- ScRhAu2 (space group #123), +3% strain applied along the [110] axis: MS2 volume 16.4 A^3/atom
- Hf3ZrC2N2 (space group #187): r²SCAN unit-cell edge length a 3.203 Å, unit-cell edge length c 10.98 Å, crystal density 11.55 g/cm3, average nearest-neighbor distance ⟨dNN⟩ 2.276 Å
- argyrodite Li6PO5Cl: r²SCAN volume 10.6 A^3/atom
- LaPdMnGe2 (space group I-4m2), +2% biaxial strain in the (110) plane, other dimensions held: LDA net magnetization 0.75 μB per atom
- In5GaAs3PSb2 (space group P1): r²SCAN (remark: without LO-TO splitting) highest Γ-point phonon frequency 304 1/cm
- Ba2AuP (space group #166): HSE theoretical electronic band gap 1.29 eV
- SnPbGeCSi8 (space group #1): AM05 (remark: doubtful: it includes the strain energy of another functional's geometry) formation energy referenced to the P1 phases of SnPbGe2Si8 and SnPbC2Si8 28.57 meV per atom
- BaZnBiF (space group #129): PET-MAD-S 1.6 (machine-learned potential) volume 25.2 A^3/atom